{"compound": "SiO2 (amorphous)", "system": "reaction Si-O + HCl → Si-Cl + H-O of one molecule with one Si-O bond, one bond chosen as representative, 1.62 Å long, coordination 4 O at the attacked Si and 2 Si at the leaving O, angle at that O 142°", "method": "r2SCAN on r2SCAN+rVV10 geometries", "remark": "barely checked against measurements; a learned potential made the glass; probably about 0.2 eV too low, to judge by coupled cluster on molecules", "energy of the transition state with respect to the separated reactants (free molecule and glass) [eV]": 1.95, "activation energy Ea from the lowest-energy pre-reaction state at the bond [eV]": 2.05}